Computed values

Task: estimate the optB88-vdW//rev-vdW-DF2 result for HCHO on the (110) surface of molybdenum precovered with 1.8 CH2CHCHCH2 species per nm² (A = 1.12 nm²) (remark: the same calculation in rev-vdW-DF2 missed its lab check on clean surfaces; the layer has a lower arrangement that the search missed).
Answer: adsorbate binding energy (negative = attractive) -2.42 eV and ΔE_ads relative to the clean surface (positive = weaker adsorption) -0.08 eV

Q: What does r2SCAN+rVV10//rev-vdW-DF2 give for BH3 coadsorbed with acac on Ir(111) (acac preadsorbed at 1.9 nm⁻²) (1.61 nm² cell, acac: acetylacetonate) (remark: the same calculation in rev-vdW-DF2 missed its lab check on clean surfaces)?
A: The adsorbate binding energy (negative = attractive) is -3.09 eV.